Calculated properties

RuAl [Pm-3m, cubic], Fe on Ru's site at the top of the slip by [001] on (110) by PBEsol on r2SCAN geometries (remark: not checked against measurements; the reference site may not be converged; the straight path's top, though a path that relaxes sideways is lower) -> segregation energy (on the site nearest the fault plane, negative if bound) 0.018 eV, segregation energy (on the lowest site near the fault, negative if bound) -0.021 eV
reaction Ru(cymene)(tmm)* + O* → Ru(tmm)* + cyclo[C(CH(CH3)2)CH(O)CHC(CH3)CHCH]* on Ru(0001), cymene: p-cymene, tmm: trimethylenemethane by RPBE//rev-vdW-DF2 (remark: the path may rise further; only an estimate, as no saddle converged) -> activation barrier from the separately adsorbed reactants 1.77 eV
wurtzite AlN with Zn on 16.7% of the cation sites and Si on 16.7% of the cation sites, (0001) film at -2% biaxial strain, one quasi-random Al32Zn8Si8N48 cell by r2SCAN (remark: not checked against measurements) -> static permittivity perpendicular to c (at fixed strain) 8.17, static permittivity along c (at fixed strain) 9.44
splitting of surface-bound Ir(CH₂CCH₂) into one iridium adatom and adsorbed CH₂CCH₂ on the silicon-terminated (011) face of IrSi (unit-cell edges b < a < c) by harmonic transition-state theory on optB88-vdW//rev-vdW-DF2 (remark: the same calculation in rev-vdW-DF2 missed its lab check on barriers; DFT didn't follow the whole path) -> log10 of the forward rate constant in s⁻¹ (200 °C) 1.3, log10 of the forward rate constant in s⁻¹ (300 °C) 3.3, log10 of the forward rate constant in s⁻¹ (400 °C) 4.7, log10 of the backward rate constant in s⁻¹ (300 °C, per site at unit coverages) 8.9
free pair of neutral lead and bismuth atoms, pair energy minus the sum of the isolated-atom energies, lowest state found by scalar-relativistic ωB97M-V (remark: not checked against measurements) -> interaction energy (0.45 Å apart) 8682.8 eV, interaction energy (0.5 Å apart) 6114.0 eV, interaction energy (0.6 Å apart) 3302.6 eV, interaction energy (0.7 Å apart) 1917.4 eV, interaction energy (0.8 Å apart) 1156.0 eV, interaction energy (0.9 Å apart) 720.1 eV
tetragonal (P42/nmc) HfO2 with La on 6.25% of the cation sites, Y on 6.25% of the cation sites and compensating vacancies on 3.12% of the O sites, stress-free, one quasi-random Hf28La2Y2O62 cell by HSE06 on r2SCAN+rVV10 geometries (remark: not checked against measurements; the tetragonal cell is distorted, and is tetragonal only on average) -> highest filled level relative to the polar Pca21 phase's (aligned at the anions) -0.07 eV, lowest empty level relative to the polar Pca21 phase's (aligned at the anions) 0.40 eV
fluorinated bixbyite In2O3(111), with 3.4 F per nm², reaction In* + 3 F* + 2 HI(g) → In vacancy + InFI2(g) + 2 HF(g) at a top In atom (originally bonded to 3 O and 3 F), 1.78 nm² cell by r2SCAN+rVV10 (remark: this method missed its lab check on which materials etch) -> overall reaction energy per atom removed 4.64 eV
gas-phase dissociation GeCl4(NMe3)⁺ (in loosely held pieces) → GeCl3(NMe3) + Cl⁺ by ωB97M-V//ωB97X-D3(BJ) (remark: not checked against measurements) -> dissociation energy at 0 K 8.59 eV
ZrO₂ in the tetragonal P42/nmc phase with 12.5% tin substitution on the cation sublattice, relaxed lattice parameters and positions (zero stress), one Zr₂₈Sn₄O₆₄ SQS, no configurational averaging by LDA (remark: the same calculation in r2SCAN+rVV10 missed its lab check; functionals disagree widely) -> mean static permittivity (at fixed strain) 48.5, lowest principal static permittivity (at fixed strain) 24.7, middle principal static permittivity (at fixed strain) 57.1, highest principal static permittivity (at fixed strain) 63.7
breithauptite (NiSb), crystal structure from r2SCAN by r2SCAN+SOC + Boltzmann transport with a constant mean free path (remark: the same calculation in r2SCAN missed its lab check; the mean Hall coefficient's sign depends on the scattering that is assumed) -> ordinary weak-field Hall coefficient at 295 K (negative if electron-like) (field along a) 0.668 ×10⁻¹⁰ m³/C, ordinary weak-field Hall coefficient at 295 K (negative if electron-like) (field along c) -1.03 ×10⁻¹⁰ m³/C, ordinary weak-field Hall coefficient at 295 K (negative if electron-like) (averaged over directions) 0.103 ×10⁻¹⁰ m³/C
Si–Si bond cleavage in the SiGeSn cluster model Si(SiH₃)(SnH₃)(OH)-SiH₃ by HF₂⁻ in aqueous solution, 3 additional explicit water molecules, 1 M etchant, associative mechanism by ωB97M-V/C-PCM//B3LYP-D4 (remark: this method missed its lab check; the change with temperature is unreliable; B3LYP-D4 and ωB97M-V disagree, so the saddle may be misplaced) -> log10 of the Eyring rate per bond in s⁻¹ (80 °C, 1 mol/L of etchant) -2.7
CH₃C(O)O* + O* → CH₂C(O)O* + OH* step on the (0001) surface of Co by harmonic transition-state theory on optB88-vdW//rev-vdW-DF2 (remark: the same calculation in rev-vdW-DF2 missed its lab check on barriers) -> log10 of the forward rate constant in s⁻¹ (200 °C, per site at unit coverages) -2.3, log10 of the forward rate constant in s⁻¹ (300 °C, per site at unit coverages) 0.1, log10 of the forward rate constant in s⁻¹ (400 °C, per site at unit coverages) 1.8, log10 of the backward rate constant in s⁻¹ (300 °C, per site at unit coverages) 8.5
Y6Pt13Ga4 [Im-3m], r2SCAN structure by HSE06 -> mean Fermi velocity 5.60 ×10⁵ m/s
NH3 adsorbed on Si(111), with one CH3 on each top Si atom, coverage 0.87 per nm², intact by rev-vdW-DF2//r2SCAN+rVV10 (remark: not checked against measurements) -> adsorption energy (negative if bound) -0.12 eV
dissociation of adsorbed N₂H₄ into adsorbed NH₂NH and H on the Ir(111) surface precovered with 1.2 MeCp ligands per nm², simulation cell of 1.61 nm² in the surface plane by r2SCAN+rVV10//rev-vdW-DF2 (remark: the same calculation in rev-vdW-DF2 missed its lab check on clean surfaces' barriers) -> activation barrier from the adsorbed reactant 0.71 eV, reverse activation barrier from the separately adsorbed products 1.04 eV
CuAl₂ [I4/mcm, tetragonal], Cl trapped at a vacancy of Cu by r2SCAN+rVV10 on rescaled r2SCAN geometries (remark: not checked against measurements) -> log10 of the vacancies per host atom needed to trap half of the Cl (100 °C) -11.3, log10 of the vacancies per host atom needed to trap half of the Cl (400 °C) -6.9, log10 of the vacancies per host atom needed to trap half of the Cl (800 °C) -4.9
gas-phase dissociative ionization e⁻ + CF3COMe → CF3 + CH3CO⁺ + 2 e⁻, parent molecule: 1,1,1-trifluoroacetone by ωB97M-V//ωB97X-D3(BJ) -> thermochemical threshold energy at 0 K 10.56 eV
amorphous In-Ga-Zn oxide (In:Ga:Zn = 1:3:6), O atom (bonded to 2 Ga and 1 Zn; 3.08 Å from the defect) at an O vacancy holding two H (charge +2; as one H on metal and a hydroxyl; the missing O was bonded to 1 Ga and 3 Zn; nearest metals Ga at 1.8 Å, Zn at 2.1 Å, Zn at 2.3 Å, Zn at 2.8 Å and Zn at 3.3 Å) by r2SCAN (remark: such values missed their lab check; a learned potential made the glass; the structure isn't a minimum in HSE06) -> quadrupole coupling C_Q of ¹⁷O 5.36 MHz, field-gradient asymmetry η 0.76
one Bi atom on free-standing monolayer 1H-WS2 with two neighbouring S vacancies in the upper face by RPBE on r2SCAN+rVV10 geometries (remark: the same calculation in r2SCAN+rVV10 missed its lab check) -> binding energy (at its deepest site, against the free atom, positive if bound) 1.87 eV, energy relative to the free atom (at the transition state for passing through) 6.00 eV, energy relative to an adatom on the pristine sheet (at its deepest site) -1.95 eV, energy relative to an adatom on the pristine sheet (at the transition state for passing through) 5.93 eV
amorphous InGaZnO4 (cooled at 3 K/ps), O atom (bonded to 2 Ga and 1 Zn at 1.84 to 2.04 Å), defect-free, quenched sample 4 by LAK on r2SCAN geometries (remark: such values missed their lab check; a learned potential made the glass) -> quadrupole coupling C_Q of ¹⁷O 4.82 MHz
one N atom replacing one O atom in amorphous Ga-Zn oxide (Ga:Zn atomic ratio 2:1), at an O site with original Ga–O bond lengths of 1.89, 1.93 and 1.96 Å by HISS (remark: a learned potential made the glass; not checked against measurements, and a related check on crystals missed; a single hole may be bound too weakly; one site in one model; includes a lasting rearrangement of the glass) -> effective correlation energy U -0.05 eV
a regular Si-O bond near the interface of nitrided SiO2 on 4H-SiC(11-20), 0.7 Å into the amorphous SiO2 from interface 1, total charge 0, reaction: Si-O + H2 → Si-H + H-O by RPBE + transition-state theory with a kT/h prefactor (remark: one path at one site in one model; not checked against measurements) -> log10 of the zero-point-corrected forward rate per second (at 125 °C) -16.4, log10 of the zero-point-corrected forward rate per second (at 400 °C) -4.2, log10 of the zero-point-corrected reverse rate per second (at 125 °C) 8.6, log10 of the zero-point-corrected reverse rate per second (at 400 °C) 10.6
a free-standing (111) film of 4 cation layers cut from polar orthorhombic (Pca21) ZrO2, polar axis c, with 1 × (F⁻ added on the positive face and O replaced by F on the negative face) per 46 Å² cell by one-shot HSE06 on r2SCAN+rVV10 orbitals and geometries (remark: not checked against measurements; the k-mesh can miss a band edge) -> ionisation energy (polarization's positive face) 8.07 eV, ionisation energy (polarization's negative face) 7.77 eV, electron affinity (polarization's positive face) 2.61 eV, electron affinity (polarization's negative face) 2.30 eV, computed band gap (counting any surface states) 5.5 eV
gaseous BH3 by PBE0-D3(BJ) -> B-H distance 1.19 Å